According to HSE, C2H2CuN3 (P-1) has a calculated E_g (monolayer) of 3.92 eV.
At the r²SCAN level, the (100) surface plane of breyite (CaSiO3) (O (out of CaO) termination above O, Ca (out of CaO) and SiO, from the bulk band edges) shows an ionization potential (IP) of 7.77 eV.
According to r2SCAN+rVV10 with HSE06 band edges, an O(i) center in WO(P2O7) (C2/m) has an unpaired-electron count n_unp at a net charge of +2 of 2, an unpaired-electron count n_unp at a net charge of +1 of 1, an unpaired-electron count n_unp at a net charge of 0 of 0.00 and an unpaired-electron count n_unp at a net charge of -2 of 0.00.
According to r2SCAN with HSE06 band edges, Mg3HgO4 (Cmmm) (remark: only lower bounds) has a p-type doping limit above the VBM of 0.30 eV and an n-type doping limit (E_CBM − E_F) of 0.95 eV.
At the r2SCAN with HSE06 band edges level, a V(O) center in Ca2LaNbO6 (R3) (Wyckoff 9b, (x, y, z) = (0.07, 0.67, 0.28)) (remark: further charges may be stable) shows an unpaired-electron count n_unp at a net charge of +2 of 0.00, an unpaired-electron count n_unp at a net charge of +1 of 1 and an unpaired-electron count n_unp at a net charge of 0 of 0.00.
According to r2SCAN+rVV10, a dilute Si solute in pyrite-type PtBi2 (Pa-3) (remark: it replaces Bi) has an enthalpy of solution at saturation of 1.04 eV and a misfit volume ΔV of -13.4 Å³ per solute atom.
According to r2SCAN+rVV10 with HSE06 band edges, an Al(Mg) center in MgZnSn2As4 (I-4) (Δμ at the growth limit of lowest defect ΔH_f) has a formation energy in the +1 charge state with the Fermi level at the valence band maximum of -0.51 eV and a formation energy in the 0 charge state with the Fermi level at the valence band maximum of 0.46 eV.
According to r2SCAN with HSE06 band edges, an Al(Ge) center in monoclinic Cu2GeS3 (Δμ at the growth limit of lowest defect ΔH_f) has a formation energy in the 0 charge state with the Fermi level at the valence band maximum of 0.80 eV and a formation energy in the -1 charge state with the Fermi level at the valence band maximum of 0.85 eV.
At the r2SCAN+rVV10 with HSE06 band edges level, a Sn(In) center in AgCuInGaTe4 (I-4) shows a transition level ε(+/0) measured from the VBM of 0.68 eV, a transition level ε(+/0) measured down from the CBM of 0.43 eV, a transition level ε(0/-) measured from the VBM of 1.01 eV and a transition level ε(0/-) measured down from the CBM of 0.09 eV.
At the r2SCAN+rVV10 level, Tl3Cr2O8 (R-3m) shows a magnetization M of 0.00 μB/atom.
According to r2SCAN with HSE06 band edges, a Si(N) center in Li8N2Te (I41md) (remark: further charges may be stable) has a transition level ε(3+/0) measured from the VBM of 1.07 eV, a transition level ε(3+/0) measured down from the CBM of 2.31 eV, a transition level ε(0/-) measured from the VBM of 2.00 eV and a transition level ε(0/-) measured down from the CBM of 1.39 eV.
According to r²SCAN, MgPdF6 (R-3) has a formation energy relative to the convex hull of 0.0 meV/atom, a cohesive energy of the solid of 3.74 eV/atom and a density of 4.24 g/cc. When it is measured, the density is 4.21 g/cm³ (LiSbF6 type, X-ray).
At the HSE level, a Ni(Cu) center in orthorhombic BaCu2Se2 (4c (0.08, 0.25, 0.46)) shows a transition level ε(0/-) measured from the VBM of 1.62 eV and a transition level ε(0/-) measured down from the CBM of 0.07 eV.
According to r²SCAN, the (100) surface plane of BaMgF4 (Cmc21) (BaMgF4 termination above BaMgF4) has an occupied surface-state level above the bulk VBM of 0.44 eV and an average surface stress (f_xx + f_yy)/2 (positive in tension) of 1.0 N/m.
At the r2SCAN with HSE06 band edges level, a V(B) center in HoMoB4 (Pbam) (Wyck. 4h, x/a = 0.21, y/b = 0.81, z/c = 0.5, allowed chemical potentials that minimize the defect's E_f) (remark: further charges may be stable) shows a formation energy in the +1 charge state with the Fermi level at the valence band maximum of 1.98 eV and a formation energy in the 0 charge state with the Fermi level at the valence band maximum of 2.25 eV.
According to HSE, a H(i) center in zinc-blende ZnS (F-43m) has a transition level ε(+/-) measured from the VBM of 2.25 eV and a transition level ε(+/-) measured down from the CBM of 1.12 eV.
According to r2SCAN+rVV10, PdGeBi (C2/m) has an E_exf of 43.8 meV Å⁻², an exfoliation energy per atom of 117 meV/atom, a monolayer DOS at E_F of 0.23 per eV per atom, a Φ_monolayer of 3.91 eV and a vertical distance between the top and bottom atoms of a layer of 5.79 Å.
According to r²SCAN, the (111) surface plane of Cu2HfIn (Fm-3m) (In termination above Cu) has a work function of 4.40 eV.
According to r2SCAN with HSE06 band edges, a V(Pt) center in Ca2PtSnO6 (P21/c) (remark: further charges may be stable) has an unpaired-electron count n_unp at a net charge of +2 of 0.00, an unpaired-electron count n_unp at a net charge of 0 of 0.00, an unpaired-electron count n_unp at a net charge of -3 of 1 and an unpaired-electron count n_unp at a net charge of -4 of 0.00.
According to r2SCAN+rVV10, the (100) surface plane of beta-K2SO4-type Cs2ZnCl4 (Cs termination above 2 Cl, Cl, Zn and Cs) has an occupied surface-state level above the bulk VBM of 0.70 eV and an average surface stress (f_xx + f_yy)/2 (positive in tension) of 0.1 N/m.
At the r2SCAN+rVV10 level, the (10-12) surface plane of AlSiSe3 (P-31m) (half a layer of Se termination above half a layer of Se, AlSi, half a layer of Se and 2 Se, from the bulk band edges) shows an ionization potential (IP) of 6.11 eV.
At the DD-RSH-CAM level, a F(S) center in ZnP2S6 (C2/c) (8f site at (0.11, 0.09, 0.59)) shows a transition level ε(+/-) measured from the VBM of 2.25 eV and a transition level ε(+/-) measured down from the CBM of 1.35 eV.
According to DD-RSH-CAM, a Si(P) center in BaP8 (P-1) (Wyckoff position 2i (0.1, 0.73, 0.96)) has a transition level ε(+/0) measured from the VBM of 0.46 eV, a transition level ε(+/0) measured down from the CBM of 1.00 eV, a transition level ε(0/-) measured from the VBM of 0.48 eV and a transition level ε(0/-) measured down from the CBM of 0.98 eV.
At the r²SCAN level, a pair of Cr_Ga and Ga_Cr antisite defects in Cr2GaC (P63/mmc) (charge: 0) shows a formation energy of a close antisite pair of 2.32 eV.